Simulation summary

According to PET-OMAD-S (machine-learned potential), PtAl₇ in P-1, No. 2 has a lowest optical phonon frequency at Γ (imaginary shown as negative) of 75.88 1/cm.